| compound | system | theory | remark | result |
|---|---|---|---|---|
| bare Si(100), with buckled dimers (p(2×2)) | N atom (bonded to 2 C and Zr, and to Si of the surface; one of 2 alike) of intact adsorbed Zr(NMe2)4, coverage 0.85 per nm² | r2SCAN ΔSCF on r2SCAN+rVV10 geometries | its lab check passed, but had no case like this | N 1s XPS peak position on a binding-energy scale zeroed at the adsorbate-free surface's vacuum level and calibrated with one measured line 404.25 eV |
| clean AlN(10-10) surface | surface N atom (bonded to H and 3 Al; level with the adsorbate-free surface's top heavy atom) beside reacted acetic acid (split into C2H3O2 (on Al) and H (on N)), adsorbate coverage of 1.08 per nm² | HSE06 ΔSCF on r2SCAN+rVV10 geometries | its lab check passed, but had no case like this; other products may be lower | N 1s XPS peak position on a binding-energy scale zeroed at the adsorbate-free surface's vacuum level and calibrated with one measured line 402.53 eV; N 1s BE shift from the substrate signal 1.41 eV |